DFT results

rhombohedral Fr₅AgSb₂ (R-3m), Sn dopant on a Sb site, on 1 of 8 sublattice sites by DFT-r2SCAN → lattice constant a 6.641 Å, lattice constant c 30.97 Å, mean distance from the doped site to its nearest neighbour 2.703 Å, change in volume per atom 0.623 %